## AgCd2GaTe4 (I-42m), biaxial ε∥ = -0.5%, (001) plane
PET-OMAD-S (machine-learned potential) results
lowest optical phonon at the zone centre (negative if imaginary): 36.61 cm⁻¹